Calculated properties

formula  functional  shortest interatomic distance across the interface [Å]  interface dipole [eV]
cubic PtSn2(110) on cubic zinc sulfide (110)  r2SCAN+rVV10  2.59  -0.584